## F-43m GaSb with [Mg_Ga] = 1.1×10²¹ cm⁻³ (6.25% of Ga sites), neutral dopants in a periodic supercell, lattice constants fixed at the undoped r2SCAN+rVV10 values, without SOC
HSE06 on r2SCAN geometries results
remark: not checked against measurements
energy of the conduction valley at L relative to the band edge (undoped host): 0.178 eV
change on doping in the energy of the conduction valley at L relative to the band edge: -0.039 eV
energy of the conduction valley at 0.81 of the way from Γ to X relative to the band edge (undoped host): 0.527 eV
change on doping in the energy of the conduction valley at 0.81 of the way from Γ to X relative to the band edge: -0.063 eV

## amorphous Ga2O3, Ga atom (with a share of the trapped electrons; neighbours O at 1.92, 2.03, 2.10 and 2.14 Å; nearest metal Ga at 2.52 Å; 2.58 Å from the defect) at an O vacancy holding one H (charge -1; as H on metal; the missing O was bonded to 3 Ga; nearest metals Ga at 2.0 Å, Ga at 2.0 Å, Ga at 2.6 Å, Ga at 2.7 Å and Ga at 3.0 Å)
LAK ΔSCF on r2SCAN geometries results
remark: not checked against measurements; a learned potential made the glass; metals trap two of the electrons; without the cell's charged background, about 0.2 eV higher per unit of positive charge
core-level Ga 2p binding-energy shift (relative to its element's mean in the defect-free film): -0.29 eV

## bixbyite indium oxide (Ia3̄), substitutional tellurium on the oxygen site (Te_O), total spin moment of 0 μB in the +4 charge state and 1 μB in the +3 charge state
DFT-r2SCAN results
remark: it has rearranged away from the named sites; one charge is never the lowest (negative U); the host also self-traps holes; such energies were too low in their lab check
vertical emission energy if radiative (hole capture at charge +3): 0.13 eV

## cubic gallium arsenide, interstitial tantalum atom (Taᵢ), charge +2, spin 3/2, about Td symmetry, nucleus: As with 4 Ga at 2.48 to 2.54 Å and 1 Ta at 2.84 Å, 2.84 Å from the atom with the most spin, mean of 6 alike
DFT-HSE06 results
remark: the isotropic part lacks core polarization; in a test radical the isotropic part was over 25% off the all-electron value
principal ⁷⁵As hyperfine value (smallest in size): -11.5 MHz
principal ⁷⁵As hyperfine value (middle in size): -17.6 MHz
principal ⁷⁵As hyperfine value (largest in size): 22.6 MHz

## hydroxylated monoclinic HfO₂(1̄11) with terminal and bridging OH densities of 2.3 and 2.3 nm⁻² respectively, band of the Si-O stretch of O bonded to three Hf and Si (mixed with the bend of OH bonded to two Hf; 2 modes per cell) at the reacting site after the step O-H* + Si2Cl6 → O-Si(SiCl3)Cl2* + HCl (SiCl3 = trichlorosilyl), simulation cell of 1.3 nm²
r2SCAN+rVV10 results
remark: such values missed their lab check in r2SCAN+rVV10; the product may have lower forms
harmonic wavenumber (intensity-weighted mean): 666 cm-1
harmonic wavenumber with D in place of H: 605 cm-1

## α-alumina (R3̄c), substitutional palladium on the aluminum site (Pd_Al), charge -1, spin 1, about C3 symmetry, nucleus: Al with 6 O at 1.79 to 2.01 Å, 3.22 Å from the atom with the most spin, mean of 3 alike
PBEsol on HSE06 geometries results
quadrupole coupling eQVzz/h of ²⁷Al: -4.84 MHz
net spin on the atom (in its Voronoi cell): 0.001 electrons

## copper (Fm3̄m), under (111)[11̄0] shear, all other stress components relaxed
DFT-r2SCAN results
distance between the Cu-Cu neighbours that the load stretches most (at 14% shear strain): 2.694 Å
distance between the Cu-Cu neighbours that the load stretches most (at 17.5% shear strain): 2.743 Å

## w-aluminum nitride, substitutional carbon on the aluminum site (C_Al), overall spin moment 0 μB when the defect charge is -1, 1 μB when it is -2, metastable arrangement when it is -1
HISS results
remark: it has rearranged away from the named sites; one charge is never the lowest (negative U)
mass-weighted displacement ΔQ between the charge states (-1/-2): 4.81 amu^½ Å
largest displacement of an atom between the charge states (-1/-2): 0.93 Å

## H-terminated Ge(110) except at the reaction site, reaction CH3* + H* → CH4(g) (recombinative desorption) at two top atoms that face each other across a trough (Ge-CH3 and Sn-H), surface supercell of 1.36 nm²
transition-state theory on r2SCAN+rVV10 results
remark: this method missed its lab check on barriers
log10 of the rate constant of crossing the barrier in s⁻¹ (from the start of the path, 300 °C): -5.1
log10 of the rate constant of crossing the barrier in s⁻¹ (from the start of the path, 400 °C): -2.5
log10 of the rate constant of crossing the barrier in s⁻¹ (from the start of the path, 500 °C): -0.5

## a-Ga-Zn-O (cation ratio Ga:Zn = 1:1), Zn atom (bonded to 4 O at 1.86 to 2.11 Å), pristine, quenched model 4
r2SCAN with semicore states results
remark: such values missed their lab check; a learned potential made the glass
quadrupole coupling C_Q of ⁶⁷Zn: -33.3 MHz

## cubic yttrium oxide (Ia3̄), vacancy-germanium pair (V_O–Ge_Y), charge 0, spin 1/2, on the Y site with 6 O at a mean 2.28 Å, about C1 symmetry, nucleus: O with 4 Y at 2.21 to 2.35 Å, 3.86 Å from the atom with the most spin
DD-PBE0 on HSE06 geometries results
remark: this charge is never the stable one; the sign means little, as η is near 1
quadrupole coupling eQVzz/h of ¹⁷O: 0.80 MHz

## the reactant complex of the gas-phase protolysis Hf(N(CH3)2)3Cp + N2H4 → Hf(N(CH3)2)2(NH2NH)Cp + HN(CH3)2, singlet
PBE0-D3(BJ)//ωB97X-D3(BJ) results
remark: not checked against measurements
enthalpy at 298 K relative to the separated reactants: -35.7 kJ/mol